Computed values

1. α-quartz SiO2(0001) with 9.7 geminal silanols per nm², etch step (*O)2Si(OH)2 + H2O(g) + NH3(g) → (*O)Si(OH)3 + *OH + NH3(g) (H2O breaking the Si-O back bond, with NH3 as the proton's relay), 1.44 nm² cell: transition-state theory on HSE06-D3(BJ)//r2SCAN+rVV10 with a CCSD(T) cluster correction (remark: r2SCAN+rVV10 missed its lab check on barriers; the products lie above the transition state) decadic logarithm of the barrier-crossing rate constant in s⁻¹ from the adsorbed state at 25 °C -13.5, decadic logarithm of the barrier-crossing rate constant in s⁻¹ from the adsorbed state at 250 °C -2.9, decadic logarithm of the barrier-crossing rate constant in s⁻¹ from the adsorbed state at 600 °C 2.8
2. slab of Si(111) in which every first-layer atom is bonded to one CH<sub>3</sub>, etch step (*Si)3Si(CH3) + HF(g) + H2O(g) → (*Si)2SiF(CH3) + *SiH + H2O(g) (HF breaking the Si-Si back bond, with H2O as the proton's relay), 1.15 nm² surface cell: transition-state theory on HSE06-D3(BJ)//r2SCAN+rVV10 (remark: r2SCAN+rVV10 missed its lab check on barriers) decadic logarithm of the barrier-crossing rate constant in s⁻¹ from the adsorbed state at 25 °C -45.4, decadic logarithm of the barrier-crossing rate constant in s⁻¹ from the adsorbed state at 250 °C -21.9, decadic logarithm of the barrier-crossing rate constant in s⁻¹ from the adsorbed state at 600 °C -9.4
3. otherwise H-covered Si(001)-2×1 with rebonded SB steps, reaction CH3* + H* → CH4(g) (recombinative desorption) at two neighbouring rebonded atoms at a step's foot (Ge-CH3 and Ge-H), 4.73 nm² cell: transition-state theory on HSE06-D3(BJ)//r2SCAN+rVV10 with a ωB97M-V cluster correction (remark: r2SCAN+rVV10 missed its lab check on barriers; a state with two lone dangling bonds may have a lower, spin-polarized form) log₁₀ of the first-order rate constant for barrier crossing at 400 °C, in s⁻¹ -7.5, log₁₀ of the first-order rate constant for barrier crossing at 600 °C, in s⁻¹ -2.7, log₁₀ of the first-order rate constant for barrier crossing at 800 °C, in s⁻¹ 0.2, log₁₀ of the first-order rate constant for barrier crossing at 1000 °C, in s⁻¹ 2.3